We ran HSE12s on the (001) surface of ZrTiSi (I4/mmm) (14.7 Å film) and found that its DOS within ~0.2 eV of EF is 0.776 states/eV per atom.
We ran EAM (force field) on a tetragonal FeCo2Pt3Ni2(110) slab (P4mm) (film thickness 5.7 Å) and found that its specific surface energy is 2.37 J m⁻².
We ran DFT (PBEsol) on Fe at the Mn position (FeMn) in tetragonal La2MnPt4Si3 (P-4m2) (sublattice concentration 1/4) (remark: not the ground state) and found that its energy of substitution is -0.02 eV.
We ran DFT (r2SCAN) on an orthorhombic La3FeC3(001) slab (Cmcm) (film thickness 8.2 Å) and found that its DOS within ~0.2 eV of EF is 0.511 states/eV per atom, its near-EF spin polarization is 6.11 % and its maximum atom-resolved spin moment is 1.619 Bohr magnetons.
We ran DFT (PBEsol) on Zr at the Sb position (ZrSb) in permingeatite (Cu3SbSe4) (sublattice concentration 1/4) and found that its DOS within ~0.4 eV of EF is 0.419 states/eV per atom.
When Hf at the Ti position (HfTi) in rhombohedral Ti3Ni4 (R-3) (sublattice concentration 1/12) is calculated with DFT (r2SCAN), the energy of substitution is -0.10 eV.
We ran DFT (PBEsol) on a cubic NaBaHgBi(110) slab (F-43m) (film thickness 11.3 Å) and found that its specific surface energy is 0.41 J m⁻².
We ran HISS on a trigonal BaNbRhO6(11-20) slab (P312) (film thickness 7.9 Å) and found that its calculated energy band gap is 2.17 eV.
We ran DFT (r2SCAN) on a tetragonal Pt4AuCu(110) slab (P4/mmm) (film thickness 7.8 Å) and found that its average nearest-neighbor distance is 2.681 angstrom, its separation of the film's two opposite outermost atomic planes is 6.242 angstrom and its shortest interatomic distance is 2.586 angstrom.
We ran DFT (r2SCAN) on a tetragonal Ta5Nb4Pt(110) slab (P4/mmm) (film thickness 9.3 Å) and found that its specific surface energy is 2.36 J m⁻².
We ran DFT (LDA) on a neutral native N interstitial (N_i) in tetragonal CaY2SnN (P4/mmm) (30-atom supercell, referenced to the pure elements) (remark: doubtful: it includes the strain energy of another functional's geometry) and found that its energy of formation is -2.16 eV.
We ran DFT (r2SCAN) on Te at the Nb position (TeNb) in monoclinic Ba2LaNbO6 (C2/m) (sublattice concentration 1/4) and found that its energy of substitution is 7.26 eV.
When trigonal Fe5Sn (P-3m1) is calculated with DFT (PBEsol), the elastic constant C13 is 94.14 GPa, the elastic constant C33 is 269.7 GPa, the elastic constant C44 is 68.98 GPa, the maximum atom-resolved spin moment is 2.476 Bohr magnetons, the Poisson's ratio νH in the Hill approximation is 0.324 and the polycrystalline longitudinal sound velocity is 5.422 km/s.
We ran HSEsol on tetragonal La4YCu5 (P4/mmm) and found that its calculated energy band gap is 0.00 eV.
When the (110) surface of La2Fe2P2N (C2/m) (10.4 Å film) is calculated with DFT (PBEsol), the workfunction is 2.23 eV.
We ran DFT (r2SCAN) on Fe at the Ti position (FeTi) in trigonal Sr3Ti2SnO9 (P-3m1) (sublattice concentration 1/4) and found that its calculated largest eigenvalue gap in the neighborhood of the Fermi level is 0.659 eV and its calculated HOMO-LUMO gap is 0.000 eV.
In the lab, Ga2O3 (C2/m) shows an electron affinity of 4 eV (approximate). When an orthorhombic Ga2O3(010) slab (Pbcn) (film thickness 7.5 Å) is calculated with DFT (PBEsol), the EA is 5.67 eV.
We ran mBEEF on a tetragonal Rb2VCl4Br2(101) slab (I4/mmm) (film thickness 11.5 Å) and found that its ionization energy is 6.45 eV.
When Mn at the Sn position (MnSn) in hexagonal La5Sn3O (P63/mcm) (sublattice concentration 1/12) is calculated with DFT (PBEsol), the DOS within ~0.4 eV of EF is 0.781 states/eV per atom, the near-EF spin polarization is -6.20 %, the total spin magnetic moment of the cell is 1.754 Bohr magnetons and the maximum atom-resolved spin moment is 3.418 Bohr magnetons.
We ran PET-OMat-S (machine-learned potential) on Cl at the S position (ClS) (site 7 of 9) in trigonal Hf3Zr2S9Se (P3m1) (sublattice concentration 1/27) (remark: doubtful: it includes the strain energy of another functional's geometry) and found that its energy of substitution is -0.38 eV.
When Mo2VReTe8 (Imm2) is calculated with r²SCAN+rVV10, the electron band mass is 1.00 m_e.
We ran PET-OMat-S (machine-learned potential) on a neutral missing Sr atom (VSr) in hexagonal SrPd2Ga3 (P6/mmm) (36-atom supercell, referenced to the pure elements) and found that its energy of formation is 2.78 eV.
When the (001) surface of CaCuO2 (Cmcm) (5.7 Å film) is calculated with DFT (PBEsol), the workfunction is 3.75 eV.
When In8AlGaAs10 (Cm) is calculated with MACE-MPA-0+D3(BJ) (machine-learned potential), the bulk modulus K is 60 GPa.